{"compound": "ordered In₀.₇₅Ga₀.₂₅As₀.₅P₀.₅", "space_group": "Amm2", "method": "PBE+D3(BJ)", "enthalpy of mixing ΔH_mix from the Amm2 end members In₃GaP₄ and In₃GaAs₄ [meV per atom]": 6.406}